Simulation summary

| Formula | Symmetry | Method | Average Ag-site bond length (8 nearest neighbors) [Å] |
|---|---|---|---|
| CoAg3Au2Sn8 | Pm | DFT (r2SCAN) | 2.883 |
| CoAgInSb | P2/m | DFT (r2SCAN) | 2.749 |